DFT results

Co3Ag in P-6m2, (11-20) surface, 7.7 Å film by EAM (force field) → surface energy per unit area 1.59 J/m2
(10-10)-oriented Sr₅Mg surface in R32, 4.0 Å thick by DFT (r2SCAN) (remark: doubtful: it includes the strain energy of another functional's geometry) → surface energy per unit area 0.39 J/m2
(11-20)-oriented ordered ScSe₀.₅S₀.₅ surface in P6₃/mmc, 7.3 Å thick by hybrid DFT (HSE06) (remark: doubtful: it includes the strain energy of another functional's geometry) → surface energy per unit area 1.07 J/m2
(110)-oriented ScHfRuCo surface in F-43m, 8.9 Å thick by r2SCAN+rVV10 → surface energy per unit area 2.51 J/m2
(100)-oriented SrMg₄Ga₂ surface in Cmmm, 9.0 Å thick by hybrid DFT (HSE06) (remark: doubtful: it includes the strain energy of another functional's geometry) → surface energy per unit area 0.86 J/m2
(010)-oriented La₂NiGaSi₂ surface in Imm2, 4.2 Å thick by DFT (PBEsol) → surface energy per unit area 1.40 J/m2
(11-20)-oriented SrPtAs surface in P-6m2, 4.3 Å thick by HSEsol (remark: doubtful: it includes the strain energy of another functional's geometry) → surface energy per unit area 0.90 J/m2
(11-20)-oriented Mg₅Zn surface in P-6m2, 7.8 Å thick by DFT (PBEsol) → surface energy per unit area 0.73 J/m2